GaF3 (Pm-3m, No. 221); HSE06@PBE; calculated band gap 6.23 eV [expt.: GaF3 (R-3c): band gap 9.8 eV]
rutile GeO2 (P4_2/mnm, No. 136), (100) facet, film 6.6 angstroms in thickness; HSE06@PBE; calculated band gap 4.17 eV [expt.: bulk GeO2 (rutile, P42/mnm): band gap 4.68 eV]
TiPtSi (Pnma); r2SCAN+SOC; calculated band gap 0.00 eV
WS3 (P4/ncc, No. 130), 2D form, number of layers: 3; PBE+rVV10L; calculated band gap 1.05 eV
ordered In0.5Al0.5N (P3m1, No. 156), (11-20) facet, film 5.0 angstroms in thickness; DFT-PBE; calculated band gap 0.68 eV [expt.: In0.5Al0.5N (alloy, wurtzite, P63mc): optical gap 2.56 eV (film, sputtered on sapphire, degenerate n-type 10^20-10^21 cm-3, Burstein-Moss shifted)]
PbPd2As2 (P4/nmm, No. 129), (100) facet, film 4.4 angstroms in thickness; DFT-PBE; calculated band gap 0.00 eV
NaNdS2 (R-3m); DFT-HSE06; calculated band gap 3.16 eV
ZnPTe3 (C2/m, No. 12), 2D form, number of layers: 2; optB88-vdW; calculated band gap 0.42 eV